Simulation summary

## Y$_3$Pd$_2$ (P4/mbm), (100) surface plane, t$_{film}$ = 11.5 Å
optB88-vdW results
average DOS within approximately ±0.2 eV of the Fermi level: 1.000 states/eV per atom

## LaSnO (P4/nmm)
MS-PBEl results
average DOS within approximately ±0.2 eV of the Fermi level: 0.243 states/eV per atom

## MgPd$_6$Ga$_8$ (R-3), (10-11) surface plane, t$_{film}$ = 11.8 Å
r2SCAN results
average DOS within approximately ±0.2 eV of the Fermi level: 0.284 states/eV per atom

## Ir$_4$Co$_5$ (I4/mmm), (100) surface plane, t$_{film}$ = 7.7 Å
optPBE-vdW results
average DOS within approximately ±0.2 eV of the Fermi level: 1.421 states/eV per atom
spin polarisation in the vicinity of the Fermi level: -11.08 %
maximum spin magnetic moment on a single atom: 1.861 Bohr magnetons

## ZrTi3Se8 (R-3m), sheet, 1 layer
LDA results
average DOS within approximately ±0.2 eV of the Fermi level: 0.174 states/eV per atom

## YAgAl (P-6m2), (11-20) surface, 6.9 Å film
r2SCAN+D3(BJ)-ATM results
remark: doubtful: the cells may differ in a second way, such as a distortion that only some of them made, so their differences needn't come from the stated change
average DOS within approximately ±0.2 eV of the Fermi level: 0.756 states/eV per atom

## RhSb (Pnma), (001) surface plane, t$_{film}$ = 12.6 Å
HSE06 results
average DOS within approximately ±0.2 eV of the Fermi level: 0.290 states/eV per atom

## Ag$_2$Cu$_2$In (R-3m), (10-11) surface plane, t$_{film}$ = 10.0 Å
HSE06 results
average DOS within approximately ±0.2 eV of the Fermi level: 0.242 states/eV per atom

## TiTaNbMo6 (Fmm2), (110) surface, 8.6 Å film
PBEsol results
average DOS within approximately ±0.2 eV of the Fermi level: 0.904 states/eV per atom

## Pt$_2$Pd$_5$ (C2/m), (001) surface plane, t$_{film}$ = 18.2 Å
PBEsol results
average DOS within approximately ±0.2 eV of the Fermi level: 1.915 states/eV per atom

## Zr3NbTe8 (R-3m), sheet, 2 layers
BEEF-vdW results
remark: doubtful
average DOS within approximately ±0.2 eV of the Fermi level: 0.291 states/eV per atom

## NbCo (Pnma), (001) surface plane, t$_{film}$ = 10.0 Å
r2SCAN results
average DOS within approximately ±0.2 eV of the Fermi level: 0.752 states/eV per atom